formula; symmetry; case; method; remark; result; expt.
GeSi11; No. 8; -2.4% biaxial strain in the (001) plane; DFT-r2SCAN; -; "longest center-to-vertex distance in the Si coordination polyhedron 2.375 angstrom; lattice strain Δd/d0 of the (001) planes 1.495 %"; -
ZrSiC2; R3m; +1.2% biaxial strain in the (0001) plane; DFT-PBEsol; doubtful; "⟨ε∞⟩ 14.34; orientationally averaged refractive index in the long-wavelength limit 3.787"; -
PbHgS2; No. 115; -; DFT-PBE; doubtful: the cell is unstable against strain in DFT; "elastic modulus C11 53.39 GPa; elastic modulus C12 30.49 GPa; elastic modulus C13 37.94 GPa; elastic modulus C33 50.23 GPa; elastic modulus C44 -16.27 GPa"; -
TaNbC; No. 156; +4.5% biaxial strain in the (10-10) plane; RPBE; doubtful: the k-mesh, or the interpolation on it, may be too coarse; DOS near EF (about ±0.2 eV) 0.325 states/eV per atom; -
HfZrN; No. 6; +0.75% biaxial strain in the (001) plane; DFT-r2SCAN; -; "lattice parameter along the a axis 5.514 angstrom; lattice constant b 3.285 angstrom; lattice parameter c 10.47 angstrom; density 9.936 g/cm3; avg. NN distance rNN 2.248 angstrom; minimum distance from Hf to its nearest neighbors 2.229 angstrom"; -
TiMoS3; No. 11; -2.25% biaxial strain in the (001) plane, other dimensions held; MACE-MPA-0 (machine-learned potential); -; "strain energy 12.68 meV per atom; mean in-plane normal stress in the tension-positive convention -5.637 GPa"; -
NaFeP2S7; No. 5; -; PET-OMat-S (machine-learned potential); without LO-TO splitting; highest-frequency Γ mode without LO–TO splitting 563 1/cm; -
Sn2TiSe3Te3; No. 156; -; DFT (LDA); -; computed bandgap 0.00 eV; -
Sc3InN4; No. 65; -2% uniaxial strain along [001]; DFT-PBE; -; computed smallest direct gap 0.724 eV; -
gamma-cuprous iodide; No. 216; -; DFT-r2SCAN; -; hole effective mass mh* harmonically averaged over directions 0.494 mₑ; hole mass = 1.4 m_e (γ)
cadmium iron oxide (CdFe2O4); No. 141; -2% biaxial strain in the (001) plane; MACE-MPA-0 (machine-learned potential); doubtful; "strain energy 4.728 meV per atom; mean in-plane normal stress in the tension-positive convention -2.981 GPa"; -
zirconium(IV) sulfide (ZrS2); No. 164; -; LDA (VWN); -; computed bandgap 0.53 eV; band gap = 1.68 eV (C6, indirect)
HfSi2N4; No. 9; -1.2% uniaxial strain along [100]; PET-OMAD-S (machine-learned potential); -; "strain energy 1.295 meV per atom; uniaxial stress (tension positive) -3.192 GPa"; -
WMoSe2Te2; No. 187; +2% uniaxial strain along [11-20], other dimensions held; rev-vdW-DF2; -; "avg. NN distance rNN 2.639 angstrom; minimum distance from Te to its nearest neighbors 2.710 angstrom; longest center-to-vertex distance in the Te coordination polyhedron 2.720 angstrom"; -
InGa5Sc2N8; No. 111; +1% uniaxial strain along [001]; DFT-PBEsol; -; volume per atom 12.6 Å3/atom; -
Na4SrSe2F2; No. 123; on the lattice of Na4SrTe2F2; PBE+D3(BJ); -; "avg. NN distance rNN 2.600 angstrom; d_avg (Se site to first-shell neighbours) 2.966 angstrom"; -